Calculated properties

1. gaseous BCl2(PH3), name: dichloro(phosphine)boron: binary-encounter-Bethe (BEB) theory on Hartree-Fock orbitals with an ωB97M-V threshold (remark: this method missed its lab check) peak total electron-impact ionisation cross-section 13.0 Å²
2. gaseous BH2Me, name: methylborane: binary-encounter-Bethe (BEB) theory on G0W0 levels//ωB97X-D3(BJ) (remark: this method missed its lab check) peak total electron-impact ionisation cross-section 5.97 Å²
3. gaseous SiHBrI, name: bromoiodosilyl radical: binary-encounter-Bethe (BEB) theory on G0W0 levels//ωB97X-D3(BJ) (remark: this method missed its lab check) peak total electron-impact ionisation cross-section 13.7 Å²
4. gaseous SnH3(NEt2), name: (diethylamido)trihydridotin: binary-encounter-Bethe (BEB) theory on Hartree-Fock orbitals with an ωB97M-V threshold (remark: this method missed its lab check) peak total electron-impact ionisation cross-section 18.0 Å²